1. monoclinic ZrO2(-111) ALD starting surface with 4.5 bridging hydroxyls (OH) per nm², reaction O-Zr(C5H5)(NMe2)2* → O-Zr(C5H5)(NMeCH2)* + HNMe2 (hydrogen transfer between ligands; following O-H* + ZrCp(NMe2)3 → O-Zr(C5H5)(NMe2)2* + HNMe2; the grafted Zr is bonded to two O of the surface), 1.33 nm² cell: r²SCAN+rVV10 (remark: not checked against measurements) E_act 2.06 eV, barrier for the back reaction of the adsorbed products 0.31 eV, ΔE‡_overall, largest rise from any state to a subsequent one, desorption step included 2.42 eV